Computed values

When the S(C)–Al(C) complex in diamond (carbon) (in its lowest form at each charge) is calculated with r2SCAN, the transition level above valence band (0/-1) is 3.96 eV, the pressure coefficient of the transition level's height above the valence band (0/-1) is 6 meV/GPa and the pressure coefficient of the transition level's depth below the conduction band (0/-1) is -1 meV/GPa.
When W(Zr) in monoclinic zirconium oxide (space group #14) is calculated with G0W0@r2SCAN + r2SCAN relaxation energies (remark: spin-orbit coupling matters here, and is left out; less sure for a partly filled d or f shell; a charge may not be stable; an unsure finite-size correction; the host's gap may be too narrow; not converged with the cell's size; not checked against measurements), the transition level above valence band (-3/-4) is 5.32 eV.
When interstitial Ru in amorphous GeSe (mean over cells' lowest sites) is calculated with r2SCAN+rVV10 on r2SCAN geometries (remark: not checked against measurements; a learned potential made the glass; a charge between them is left out, as it didn't stay on the guest), the transition level above valence band (+2/0) is 0.19 eV.
When N(O) in A-type lanthanum(III) oxide (net spin 0 μB at charge +7 and 1 μB at charge +6, in a metastable form at charge +7) is calculated with DD-r2SCAN (remark: it has rearranged away from the named sites; one charge is never the lowest (negative U); an unsure charge correction; the host itself traps this carrier about as well), the transition level above valence band (+7/+6) is 0.38 eV and the transition level below conduction band (+7/+6) is 5.65 eV.